Computed values

At the r2SCAN level, an ordered alloy formed by replacing 1 out of every 8 Ti atoms with Si in TiN (No. 225) (neutral Ti7SiN8 cell of symmetry Fm-3m, in tension along [100], other stresses relaxed) shows a σ_true (tension, ε = 1%) of 5.17 GPa, a σ_true (tension, ε = 2.5%) of 11.9 GPa, a σ_true (tension, ε = 5%) of 20.8 GPa, a σ_true (tension, ε = 7.5%) of 27.1 GPa, a σ_true (tension, ε = 10%) of 31.2 GPa and a σ_true (tension, ε = 12.5%) of 33.3 GPa.

According to r2SCAN ΔSCF on r2SCAN+rVV10 geometries, a C atom (bonded to 3 H and N; C-N 1.48 Å; one of 4 alike) of intact adsorbed ZrCp(NMe2)3 on clean (0001) surface of β-Si3N4 (coverage 0.67 × 10¹⁴ cm⁻²) (remark: its lab check passed, but had no case like this; the surface is metastable, as it has a lower form; partly dissociated, with a bond stretched by over 18%) has a C 1s binding energy (referenced to the vacuum level of the adsorbate-free surface, calibrated to one measured line) of 290.67 eV.

At the r2SCAN level, the arsenic–sulfur complex (AsGa–SAs) in zinc blende GaAs (No. 216) (charge +1, atom: As with 3 As at 2.48 to 2.49 Å and 1 S at 3.05 Å, part of the defect) shows a QTAIM atomic charge of As in the ground state of 0.17 e and a shift in the QTAIM atomic charge of As from its value in the defect-free crystal of 0.84 e.

At the PBE0-D3(BJ)/SMD//B3LYP-D4 level, the aqueous cleavage of the W-O bond of WO2(OH)-OWO2OH (a cluster model of WO3) by oxalic acid (3 further explicit waters, etchant at 1 mol/L, a path on which the metal first binds the new group) (remark: this method missed its lab check; no saddle was found, so a constrained structure stands in for it; includes the metal's uptake of water; the metal may hold too few waters; forms with a further bridge, which can be much lower, were left out) shows a G(TS2) − ΣG(isolated reactants) for the W–O bond-forming step at 25 °C of 1.4 kJ mol⁻¹.

At the DD-r2SCAN level, the tantalum–hydrogen complex (Ta_Hf–H_i) in ordered Hf0.5Zr0.5O2 (No. 7) (N↑ − N↓ equivalent to 1 μB at q = -1 and 0 μB at q = -2, higher-lying local minimum at q = -2) shows a ΔQ in the one-dimensional configuration coordinate diagram (-1/-2) of 4.81 amu^½ Å and a maximum ionic displacement between the -1 and -2 charge states of 0.26 Å.

At the RPBE//rev-vdW-DF2 level, the reaction Mo(CH2CHCH2)Cp(CO)2* → Mo(CH2CHCH2)(CO)2* + (Cp)* on Mo(110) precovered with 9.1 NH per nm² (1.75 nm² cell) (remark: the layer has a lower arrangement that the search missed; the layer rearranges into a higher form than its reference, and a lower one may exist; a lower path may have been missed; DFT didn't follow the whole path) shows an apparent activation barrier, referenced to the gas-phase reactant of 3.13 eV.

According to ωB97M-V/SMD//B3LYP-D4, the aqueous reaction of water with the SiCN model cluster SiF3-NHSi(CH3)3 that breaks the Si–N bond (associative mechanism, in pure water, 3 extra water molecules treated explicitly) (remark: this method missed its lab check; rough, as its top isn't a saddle; ωB97M-V's Si-N barriers are far below those from measured etch rates) has a gas-phase electronic energy term in the Gibbs free energy barrier ΔG‡ at 25 °C of -4.6 kJ mol⁻¹, an implicit-solvent correction to the activation free energy at 25 °C of 49.7 kJ mol⁻¹, a zero-point component ΔE_ZPE of the Gibbs activation energy at 25 °C of -14.1 kJ mol⁻¹, a thermal contribution to the activation enthalpy (excluding zero-point energy) at 25 °C of 2.3 kJ mol⁻¹ and an activation entropy term −TΔS‡ at 25 °C of -5.5 kJ mol⁻¹.

According to HSE06 ΔSCF on r2SCAN+rVV10 geometries, a surface Si atom (bonded to Cl, Si and 2 Ge, and to N of the adsorbate; 1.9 Å below the adsorbate-free surface's top heavy atom) beside intact adsorbed aniline on Si0.5Ge0.5(100)-(2×1), with one Cl on each dimer atom (coverage 0.82 per nm²) (remark: one random arrangement of the alloy) has a Si 2p3/2 binding energy (referenced to the vacuum level of the adsorbate-free surface, calibrated to one measured line) of 106.75 eV and a Si 2p3/2 BE shift from the substrate signal of 1.32 eV.

According to r2SCAN on HSE06 geometries, the chlorine–nitrogen complex (ClO–NO) in α-Al2O3 (No. 167) (charge +1, spin 1/2, about C1 symmetry, nucleus: O with 4 Al at 1.87 to 1.97 Å, 2.81 Å from the atom with the most spin) (remark: in a test radical the isotropic part was over 25% off the all-electron value) has a ¹⁷O isotropic hyperfine coupling constant of -4.98 MHz and an electron–nuclear dipolar coupling constant T for ¹⁷O (A∥ = A_iso + 2T) of -3.06 MHz.

According to ωB97M-V//ωB97X-D3(BJ), the reactant complex of the gas-phase protolysis Ti(CH3CH(CH3)O)4 + HI → Ti(CH3CH(CH3)O)3I + CH3CH(CH3)OH (multiplicity = 1) (remark: not checked against measurements) has a ΔH(298 K) relative to separated reactants of -32.4 kJ mol⁻¹.

At the r2SCAN level, monoclinic (P21/c) HfO2 with Y on 6.25% of the cation sites and P on 6.25% of the cation sites (stress-free, one quasi-random Hf28Y2P2O64 cell) (remark: not checked against measurements) shows an orientationally averaged ε∞ of 4.36.

At the TASK level, an N vacancy near the interface of Si3N4 on GaN(1-100) (3.5 Å into the amorphous Si3N4 from interface 2, at a site bonded to 3 Si) (remark: one site in one model; the defect moves or rebonds away from this site; the same calculation in HSE06 missed its lab check) shows a spacing of the (q/q−1) and (q+1/q) charge transition levels, U_eff = ε(q/q−1) − ε(q+1/q), at q = 0 of -0.88 eV.

According to ωB97M-V//r2SCAN+rVV10, SiH(NMe2)3 adsorbed on a free monolayer of WS2 (non-dissociative adsorption, θ = 0.72 nm⁻²) (remark: not checked against measurements) has an adsorption energy (negative if bound) of -0.73 eV.

According to transition-state theory on r2SCAN+rVV10, the reaction Si-H* + Al2Me6 → Si-Al2Me5* + CH4 (ligand exchange on a hydrogen-ended surface) on Si(100)-(2×1), with one H on each dimer atom (1.18 nm² cell) (remark: not checked against measurements) has a base-10 logarithm of the forward reaction rate constant (s⁻¹) from the adsorbed complex at 100 °C of -8.7, a base-10 logarithm of the forward reaction rate constant (s⁻¹) from the adsorbed complex at 200 °C of -4.2, a base-10 logarithm of the forward reaction rate constant (s⁻¹) from the adsorbed complex at 300 °C of -1.2 and a base-10 logarithm of the forward reaction rate constant (s⁻¹) from the adsorbed complex at 400 °C of 0.8.

According to LAK + defect scattering theory, an interstitial chlorine atom (Cl_i) in AlCu (No. 12) (with one Cu atom displaced from its lattice site, β = 125°) (remark: not checked against measurements; less reliable, as a host atom has left its site) has a Δρ0,avg/c in the dilute limit of 26.3 μΩ cm per at.%.

At the PBE0-D3(BJ)/SMD//B3LYP-D4 level, Ti–N bond cleavage in TiF3-NH2 (a cluster model of an oxidized titanium nitride surface) by OH⁻ in aqueous solution (with 3 extra water molecules treated explicitly, 1 mol L⁻¹ etchant, via hydrolysis) (remark: this method missed its lab check; the metal has fewer neighbors than in many solids, so may react far more easily than its film; the metal may hold too few waters; ωB97M-V's barriers on metals are below measured ones) shows a ΔG‡(25 °C, largest rise from reactants or any earlier minimum) of 33.5 kJ mol⁻¹ and a log₁₀(k_TST/s⁻¹) per bond (25 °C, [etchant] = 1 M) of 6.9.

At the PBEsol on r2SCAN geometries level, cobalt diffusion by exchange with a vacancy in RuSi (No. 221) (substituting for Si, as a complex with a vacant Si site) (remark: the same calculation in r2SCAN missed its lab check; a structure wasn't relaxed in its final electronic state; may not be converged with the cell's size) shows an Ea for diffusion at constant cv of 3.26 eV.

According to PBE0-D3(BJ)/SMD//B3LYP-D4, the conversion of HCl and AlCl2(PH2)(H2O) to PH3 and AlCl3(H2O) in an aqueous medium (non-ionized species at 1 mol·L⁻¹ in pure water, solvent not modeled explicitly) (remark: checked against only a few measurements) has a change in Gibbs energy on reaction at 25 °C of -106.2 kJ mol⁻¹.

According to PBEsol with a finer k-mesh on r2SCAN+rVV10 geometries, a shorted capacitor of wurtzite Al0.67Sc0.33N (0001) on Pt(111) and under W-ended WN(0001) (8 cation planes thick, ordered alloy with zigzag chains of the rarer cation, fcc Pt and NiAs-type WN strained to fit the film, abrupt single-domain model) (remark: not checked against measurements) has an energy difference between polarization states (up minus down) of 2.11 J m-2.

According to r2SCAN ΔSCF, the silicon–vacancy complex (SiGa–VP) in zinc blende GaP (No. 216) (charge 0, atom: Si with 3 P at 2.32 to 2.35 Å, part of the defect) (remark: such values missed their lab check; one k-point can split like atoms by about 0.3 eV; the frozen core may make Si's shifts 10 to 20% too large) has a Si 2p core-level shift with respect to Si_Ga in the +1 charge state of -1.76 eV, an initial-state Si 2p binding-energy shift with respect to the Si_Ga defect with charge +1 of -1.72 eV and a final-state relaxation contribution to the Si 2p BE shift (reference: Si on the Ga sublattice at charge +1) of -0.04 eV.

At the HSE06 on r2SCAN geometries level, an O atom (bonded to 1 In, 2 Ga and 1 Zn; 3.59 Å from the defect) at an O vacancy (charge 0; the missing O was bonded to 1 In, 1 Ga and 1 Zn; nearest metals In at 1.8 Å, Ga at 2.0 Å, Zn at 2.2 Å, In at 3.3 Å and In at 3.5 Å) in amorphous In-Ga-Zn oxide (In:Ga:Zn = 2:3:1) (remark: such values missed their lab check; a learned potential made the glass; includes a lasting rearrangement of the glass) shows a ¹⁷O C_Q of -3.24 MHz.

At the rev-vdW-DF2 level, an ordered monolayer of the phosphonic acid C8H19O3P (R-PO(OH)2 → RPO3H* + ½ H2, R = octyl) on bare WC(0001), ending in W (Γ = 3.9 molecules nm⁻², 2/cell) (remark: this kind of calculation missed its lab check; such tilts were far too large) shows a mean θ_tilt (tail axis to surface normal) of 44.5 deg.

According to optB88-vdW, Sb2Te3 (R-3m) (tetradymite structure, in tension along [10-10], other stresses relaxed) (remark: past the first instability in r2SCAN+rVV10) has a σ_true (tension, ε = 22.5%) of 5.63 GPa, a σ_true (tension, ε = 25%) of 5.63 GPa, a σ_true (tension, ε = 26.2%) of 5.58 GPa and a σ_true (tension, ε = 27.5%) of 5.37 GPa.

According to optB86b-vdW on r2SCAN geometries, magnesium diffusion by exchange with a vacancy in Pd2Si (No. 189) (Pd-substitutional, in a pair with V_Pd, rich limits at Δμi = 0 or zero vacancy formation energy, whichever is reached first, without other compounds) (remark: the same calculation in r2SCAN missed its lab check; the whole cell distorts, so it may depend on the cell's size; diffusion in real samples may be far faster) has an Ea for diffusion, equilibrium cv, Pd-rich of 2.87 eV and an Ea for diffusion, equilibrium cv, Si-rich of 1.86 eV.